Simulation summary

formula  system  method  remark  result
Ru(0001), with a quarter layer of O in hcp hollows (2×2)  C atom (in C2H5; bonded to 3 H and C) of reacted RuCpEt(CO)2 (split into C7H5O2Ru (on Ru) and C2H5 (on Ru)), coverage 0.99 per nm²  r2SCAN ΔSCF on r2SCAN+rVV10 geometries  not checked against measurements; other products may be lower  core-level C 1s binding-energy shift (relative to C bonded to 3 H and C in gaseous RuCpEt(CO)2, after adding the adsorbate-free surface's work function) -0.75 eV; initial-state part of the C 1s shift (relative to C bonded to 3 H and C in gaseous RuCpEt(CO)2, after adding the adsorbate-free surface's work function) 1.19 eV; final-state (screening) part of the C 1s shift (relative to C bonded to 3 H and C in gaseous RuCpEt(CO)2, after adding the adsorbate-free surface's work function) -1.94 eV
the reaction Ni(acac)2(g) + SiH2Cl2(g) → NiSi(s) + 3 C2H2(g) + 4 CO(g) + 4 H2(g) + 2 HCl(g)  acac: acetylacetonate  CCSD(T) with measured sublimation enthalpies and rev-vdW-DF2's formation energy of the solid  -  ΔH_298K for the reaction 10.50 eV